Compound & Space group & Case & Method & Density of states within about 0.2 eV of the Fermi level [states/eV per atom] & Energy relative to the unstrained cell [meV/atom] & Uniaxial stress, positive in tension [GPa] \\
\hline
rhombohedral Mg$_{4}$RhPd$_{2}$Au & No. 166 & -1% uniaxial strain along [0001] & HSE06 & 0.370 & 0.927 & -1.711 \\